Calculated properties

| Crystal | Symmetry | Method | Heat of formation [eV/atom] |
|---|---|---|---|
| Cu6Zn8Ga | R-3 | r²SCAN | -0.06 |
| La16Ni8O33 | I-4 | r2SCAN+U | -3.00 |
| CuZnTe2 | R3m | r2SCAN+rVV10 | -0.26 |
| Cs3InO3 | P2_1/c | r2SCAN+rVV10 | -1.60 |
| CsPb2CrBr8 | P-1 | r2SCAN+U+rVV10 | -1.21 |
| K3ThU2O9 | P3m1 | r2SCAN+U | -3.18 |
| Bi4MgO8 | P-1 | r²SCAN | -1.38 |
| Fe3Ni4Zn | Pmmm | r²SCAN | -0.10 |